| crystal | symmetry | system | functional | remark | result |
|---|---|---|---|---|---|
| monoclinic W2MoGe3Si3 | Cm | under uniaxial strain of -0.75% in the [001] direction | SevenNet-0 (machine-learned potential) | - | strain energy 0.388 meV/atom; tension-positive uniaxial stress -1.171 GPa |
| Na2BiSbO6 | R3 | -1% biaxial strain in the (0001) plane | PET-OMat-S (machine-learned potential) | - | strain energy 2.069 meV/atom; average in-plane stress (tensile positive) -2.337 GPa |
| Nb3AsP2 | Cm | +2% biaxial strain in the (010) plane | GGA-PBEsol | - | strain energy 10.74 meV/atom; average in-plane stress (tensile positive) 5.382 GPa |
| orthorhombic VWSi4 | Cmmm | under uniaxial strain of -1% in the [100] direction | PET-OMAD-S (machine-learned potential) | - | strain energy 1.627 meV/atom; tension-positive uniaxial stress -4.042 GPa |
| monoclinic MgZn2O3 | C2/m | under biaxial strain of +0.75% in the (001) plane | MACE-MPA-0 (machine-learned potential) | - | strain energy 1.146 meV/atom; average in-plane stress (tensile positive) 2.416 GPa |
| tetragonal Fe8Co7Ni | P4/mmm | +1% (001) biaxial strain, out-of-plane dimension fixed | EAM (force field) | - | strain energy 2.625 meV/atom; average in-plane stress (tensile positive) 3.607 GPa |
| Nb3Sb | Pm-3n | +0.8% uniaxial strain along [001] | GGA-PBE | - | strain energy 0.930 meV/atom; tension-positive uniaxial stress 2.106 GPa |
| orthorhombic ordered Ta0.25Nb0.75P | Pmm2 | under biaxial strain of -1.2% in the (010) plane | r²SCAN | - | strain energy 5.137 meV/atom; average in-plane stress (tensile positive) -4.224 GPa |
| H2CdO2 | - | two-dimensional crystal, isotropic in-plane strain of -2% | PET-OMat-S (machine-learned potential) | - | strain energy 3.758 meV/atom; average in-plane stress (tensile positive) -1.399 N/m |
| cubic NaBaZrBiO6 | F-43m | under biaxial strain of +1% in the (001) plane | GGA-PBEsol | - | strain energy 2.640 meV/atom; average in-plane stress (tensile positive) 3.196 GPa |
| W7Mo | P-4m2 | +2% uniaxial strain along [110] | GFN1-xTB (tight binding) | - | strain energy 3.169 meV/atom; tension-positive uniaxial stress 2.685 GPa |
| monoclinic ordered Sb2Se0.5Te2.5 | C2/m | under uniaxial strain of -1% in the [100] direction | PW91 | - | strain energy 0.118 meV/atom; tension-positive uniaxial stress -0.196 GPa |
| Ba3BPO3 | P63/mmc | -1% biaxial strain in the (0001) plane | r²SCAN | - | strain energy 1.860 meV/atom; average in-plane stress (tensile positive) -1.350 GPa |
| trigonal Nb3VC2 | P3m1 | shear strain of +3% between the [1-100] and [11-20] directions | GGA-PBE | - | strain energy 4.732 meV/atom; shear stress 3.785 GPa |
| WMoS2Te2 | P-6m2 | -4.5% uniaxial strain along [1-100] | rev-vdW-DF2 | - | strain energy 24.73 meV/atom; tension-positive uniaxial stress -8.171 GPa |
| trigonal ordered Ge0.25Si0.75 | P3m1 | under biaxial strain of +2.4% in the (0001) plane | Tersoff (force field) | - | strain energy 14.82 meV/atom; average in-plane stress (tensile positive) 4.637 GPa |
| trigonal ordered In0.5Al0.5Sb | P3m1 | under biaxial strain of -1% in the (0001) plane | PET-OMAD-S (machine-learned potential) | - | strain energy 1.852 meV/atom; average in-plane stress (tensile positive) -0.942 GPa |
| Sn3Ge3N8 | Pm | +2% biaxial strain in the (001) plane | GGA-PBEsol | - | strain energy 6.311 meV/atom; average in-plane stress (tensile positive) 3.615 GPa |
| monoclinic HfMo2Cr | P2/m | shear strain of +1.12% between the [010] and [100] directions | SevenNet-0 (machine-learned potential) | doubtful: it relaxed to a cell whose proportions differ from the given one's by over 8% | strain energy 0.202 meV/atom; shear stress 0.352 GPa |
| monoclinic Hg6S2SeTe3 | Cm | under biaxial strain of -2% in the (001) plane | LDA | - | strain energy 4.603 meV/atom; average in-plane stress (tensile positive) -1.235 GPa |
| trigonal ordered Sc0.25In0.75N | P3m1 | under biaxial strain of +0.8% in the (0001) plane | GGA-PBEsol | - | strain energy 1.271 meV/atom; average in-plane stress (tensile positive) 1.866 GPa |
| marcasite-type RuSb2 | - | under biaxial strain of -2% in the (001) plane | rev-vdW-DF2 | - | strain energy 17.10 meV/atom; average in-plane stress (tensile positive) -6.305 GPa |
| orthorhombic Ca2PbSn5 | Pmmm | shear strain of +1.5% between the [100] and [001] directions | PET-MAD-S 1.6 (machine-learned potential) | - | strain energy 0.364 meV/atom; shear stress 0.248 GPa |
| monoclinic ordered ZnS0.5Se0.5 | Cm | under biaxial strain of -0.5% in the (100) plane | Stillinger-Weber (force field) | - | strain energy 0.526 meV/atom; average in-plane stress (tensile positive) -0.784 GPa |